First-principles data

HSE06+SOC run on Y2CdGe2 [P4/mbm], electrons finished: Seebeck coefficient at 600 K (doping 1e+18 per cm³) = 1 μV/K, Seebeck coefficient at 600 K (doping 1e+19 per cm³) = 1 μV/K, Seebeck coefficient at 600 K (doping 1e+20 per cm³) = 1 μV/K, Seebeck coefficient at 600 K (doping 1e+21 per cm³) = 3 μV/K